Calculated properties

r2SCAN meta-GGA run on Mg6AgIn5 (No. 65) finished: modulus of elasticity in shear = 18.9 GPa, Young's modulus = 50.5 GPa, ν = 0.33, mass density = 5.24 g/cc, bulk modulus = 50.6 GPa, universal anisotropy factor A_U = 0.41
r2SCAN+rVV10 run on Sr2ScO3Br (No. 129) finished: modulus of elasticity in shear = 43.9 GPa, Young's modulus = 107 GPa, ν = 0.22, mass density = 4.73 g/cc, bulk modulus = 55.8 GPa, universal anisotropy factor A_U = 1.0
r2SCAN meta-GGA run on Sc5Sb4As (No. 139) finished: modulus of elasticity in shear = 43.3 GPa, Young's modulus = 108 GPa, ν = 0.25, mass density = 5.34 g/cc, bulk modulus = 72.8 GPa, universal anisotropy factor A_U = 0.80
r2SCAN meta-GGA run on ErOs2Si2 (I4/mmm) finished: modulus of elasticity in shear = 90.0 GPa, Young's modulus = 232 GPa, ν = 0.29, mass density = 12.2 g/cc, bulk modulus = 184 GPa, universal anisotropy factor A_U = 0.16
r2SCAN meta-GGA run on Ca2AgTeO6 (No. 1) finished: modulus of elasticity in shear = 37.5 GPa, Young's modulus = 100 GPa, ν = 0.34, mass density = 5.16 g/cc, bulk modulus = 91.5 GPa, universal anisotropy factor A_U = 1.4
r2SCAN meta-GGA run on ScPt2Al (No. 225) finished: modulus of elasticity in shear = 14.2 GPa, Young's modulus = 41.3 GPa, ν = 0.46, mass density = 12 g/cc, bulk modulus = 169 GPa, universal anisotropy factor A_U = 22
r2SCAN+U+rVV10 run on vacancy-ordered double perovskite Cs2WCl6 (Fm-3m) finished: modulus of elasticity in shear = 6.8 GPa, Young's modulus = 17.9 GPa, ν = 0.31, mass density = 4.14 g/cc, bulk modulus = 15.9 GPa, universal anisotropy factor A_U = 2.0
r2SCAN meta-GGA run on half-Heusler LiAuSb finished: modulus of elasticity in shear = 6.5 GPa, Young's modulus = 18.9 GPa, ν = 0.45, mass density = 8.35 g/cc, bulk modulus = 62.0 GPa, universal anisotropy factor A_U = 0.07